DFT results

When Ba and Fe on each other's sites in BaFe2P2 [I4/mmm] (charge: 0) is calculated with DFT-r2SCAN (remark: ends as another defect, in which an exchanged atom lies far from the site that it was given), the close anti-site pair energy is 5.98 eV. We ran DFT-r2SCAN on Cu and Zn on each other's sites in Sr2Cu2ZnO2S2 [I4/mmm] (charge: 0) and found that its close anti-site pair energy is 1.73 eV. When Bi/Cu site exchange in tetragonal CuBi2O4 [P4/ncc, No. 130] (charge: 0) is calculated with DFT-r2SCAN, the close anti-site pair energy is 2.65 eV. When Pb and Ti on each other's sites in Pb15TiO17 [Pmm2] (charge: 0) is calculated with r2SCAN+rVV10, the close anti-site pair energy is 2.43 eV. We ran DFT-r2SCAN on Fe/P site exchange in tetragonal Fe3P [I-4, No. 82] (charge: 0) and found that its close anti-site pair energy is 2.24 eV. When Sb/Ta site exchange in cubic Ta3Sb [Pm-3n, No. 223] (charge: 0) is calculated with DFT-r2SCAN, the close anti-site pair energy is 2.27 eV. We ran DFT-r2SCAN on Li/U site exchange in rhombohedral ULi6O6 [R-3m, No. 166] (charge: 0) and found that its close anti-site pair energy is 5.39 eV. When Ta/V site exchange in monoclinic VTa5C6 [C2/m, No. 12] (charge: 0) is calculated with DFT-r2SCAN, the close anti-site pair energy is -0.02 eV. When In and Pt on each other's sites in LaPtIn [P-62m] (charge: 0) is calculated with DFT-r2SCAN, the close anti-site pair energy is 1.60 eV. When B/Co site exchange in tetragonal Co5B2P [I4/mcm, No. 140] (charge: 0) is calculated with DFT-r2SCAN, the close anti-site pair energy is 2.80 eV. When Dy/Zn site exchange in orthorhombic Zn2Dy [Imma, No. 74] (charge: 0) is calculated with DFT-r2SCAN, the close anti-site pair energy is 2.90 eV. When Pd/Si site exchange in tetragonal Pd2LaSi2 [I4/mmm, No. 139] (charge: 0) is calculated with DFT-r2SCAN, the close anti-site pair energy is 1.19 eV. We ran DFT-r2SCAN on Co/Ge site exchange in rhombohedral Co3Ge2 [R-3m, No. 166] (charge: 0) and found that its close anti-site pair energy is 1.83 eV. We ran DFT-r2SCAN on Rh/V site exchange in hexagonal RhV2C [P6_3/mmc, No. 194] (charge: 0) and found that its close anti-site pair energy is 2.07 eV. We ran DFT-r2SCAN on Ca/Mn site exchange in trigonal Mn2CaAs2 [P-3m1, No. 164] (charge: 0) and found that its close anti-site pair energy is 2.43 eV. We ran DFT-r2SCAN on Nb/Zr site exchange in trigonal Ga2Nb3ZrC2 [P3m1, No. 156] (charge: 0) and found that its close anti-site pair energy is -0.17 eV. We ran DFT-r2SCAN on Be/P site exchange in monoclinic BeP2 [C2/c, No. 15] (charge: 0) and found that its close anti-site pair energy is 3.00 eV. We ran DFT-r2SCAN on Ni/Si site exchange in hexagonal NiBa2Si3 [P-62m, No. 189] (charge: 0) and found that its close anti-site pair energy is 2.29 eV. We ran r2SCAN+rVV10 on C/N site exchange in monoclinic CH7CuN9 [C2/c, No. 15] (charge: 0) and found that its close anti-site pair energy is 0.12 eV. We ran DFT-r2SCAN on Bi/Y site exchange in triclinic BiY3O7 [P-1, No. 2] (charge: 0) and found that its close anti-site pair energy is 0.84 eV. When Ga/Se site exchange in ε-GaSe (charge: 0) is calculated with r2SCAN+rVV10, the close anti-site pair energy is 3.97 eV. We ran DFT-r2SCAN on Al and Rh on each other's sites in Hf6Rh7Al16 [Fm-3m] (charge: 0) and found that its close anti-site pair energy is 1.52 eV. We ran DFT-r2SCAN on Ge/Ni site exchange in orthorhombic NiGe2 [Cmce, No. 64] (charge: 0) and found that its close anti-site pair energy is 1.67 eV. When Na and Os on each other's sites in NaOsO3 [Pnma] (charge: 0) is calculated with DFT-r2SCAN, the close anti-site pair energy is 3.52 eV. When P and S on each other's sites in Nb2PS10 [P21212] (charge: 0) is calculated with r2SCAN+rVV10, the close anti-site pair energy is 2.96 eV. When Ag/In site exchange in φ-In2Ag [I4/mcm, No. 140] (charge: 0) is calculated with DFT-r2SCAN, the close anti-site pair energy is 0.63 eV. When Cr/Se site exchange in monoclinic Cr3Se4 [C2/m, No. 12] (charge: 0) is calculated with DFT-r2SCAN (remark: ends as another defect, in which an exchanged atom lies far from the site that it was given), the close anti-site pair energy is 5.42 eV. We ran DFT-r2SCAN on B and Ni on each other's sites in Ni2B [I4/mcm] (charge: 0) (remark: ends as another defect, in which an exchanged atom lies far from the site that it was given) and found that its close anti-site pair energy is 2.59 eV. When Ge/Mg site exchange in ilmenite-type MgGeO3 (charge: 0) is calculated with DFT-r2SCAN, the close anti-site pair energy is 1.94 eV. When In/La site exchange in antiperovskite InLa3N [Pm-3m, No. 221] (charge: 0) is calculated with r2SCAN+rVV10, the close anti-site pair energy is 4.41 eV. When S and Zr on each other's sites in Zr2S [Pnnm] (charge: 0) is calculated with DFT-r2SCAN (remark: ends as another defect, in which an exchanged atom lies far from the site that it was given), the close anti-site pair energy is 2.65 eV. When Nd/Sc site exchange in tetragonal ScNdSi [I4/mmm, No. 139] (charge: 0) is calculated with DFT-r2SCAN, the close anti-site pair energy is 1.42 eV.